Simulation summary

baddeleyite (ZrO<sub>2</sub>), point defect Se<sub>O</sub>, substitutional on Wyckoff letter e (multiplicity 4), CN(Zr) = 3, CN(O) = 1, overall mean neighbour distance 2.21 Å by HSE (remark: the host's gap may be too narrow) → (4+/2+) transition level above the valence band 1.78 eV, (4+/2+) transition level below the conduction band 3.49 eV, (2+/0) transition level above the valence band 2.41 eV, (2+/0) transition level below the conduction band 2.85 eV